{"formula": "beta-BaCu2S2", "xc": "DFT-r2SCAN", "r2SCAN band gap before spin-orbit correction [eV]": 0.74, "experimental value": "BaCu2S2 (α, Pnma): band gap = 2.3 eV"}
{"formula": "LaP2", "sg": "P2_1/c", "xc": "DFT-r2SCAN", "r2SCAN band gap before spin-orbit correction [eV]": 0.13}
{"formula": "RbK4CuAs2", "sg": "P63/mmc", "xc": "DFT-r2SCAN", "r2SCAN band gap before spin-orbit correction [eV]": 0.68}
{"formula": "C11H12Cl2N2S2", "sg": "Fdd2", "xc": "DFT-r2SCAN", "r2SCAN band gap before spin-orbit correction [eV]": 3.04}
{"formula": "NaLiInF5", "sg": "C2/c", "xc": "DFT-r2SCAN", "r2SCAN band gap before spin-orbit correction [eV]": 5.91}
{"formula": "C32H32N2O4S4", "sg": "P-1", "xc": "DFT-r2SCAN", "r2SCAN band gap before spin-orbit correction [eV]": 1.32}
{"formula": "Zn3(AsO4)2·8H2O", "sg": "C2/m", "xc": "DFT-r2SCAN", "r2SCAN band gap before spin-orbit correction [eV]": 4.03}
{"formula": "CsInP2Se7", "sg": "C2", "xc": "DFT-r2SCAN", "r2SCAN band gap before spin-orbit correction [eV]": 1.69}
{"formula": "Na3LiTe2", "sg": "P-4m2", "xc": "DFT-r2SCAN", "r2SCAN band gap before spin-orbit correction [eV]": 2.90}
{"formula": "Ba3NCl3", "sg": "C2/m", "xc": "DFT-r2SCAN", "r2SCAN band gap before spin-orbit correction [eV]": 2.03}
{"formula": "Sr4Nb2O9", "sg": "P6_3/m", "xc": "DFT-r2SCAN", "r2SCAN band gap before spin-orbit correction [eV]": 4.34}
{"formula": "CsICl2", "sg": "R-3m", "xc": "DFT-r2SCAN", "r2SCAN band gap before spin-orbit correction [eV]": 2.48}
{"formula": "RaSr2MgSi2O8", "sg": "P-3m1", "xc": "DFT-r2SCAN", "r2SCAN band gap before spin-orbit correction [eV]": 5.53}
{"formula": "Cs3KCd2Cl8", "sg": "P-3m1", "xc": "DFT-r2SCAN", "r2SCAN band gap before spin-orbit correction [eV]": 4.78}
{"formula": "AgZnInF6", "sg": "P-31c", "xc": "DFT-r2SCAN", "r2SCAN band gap before spin-orbit correction [eV]": 2.02}
{"formula": "BaAg2SiTe2S2", "sg": "Fmm2", "xc": "DFT-r2SCAN", "r2SCAN band gap before spin-orbit correction [eV]": 1.22}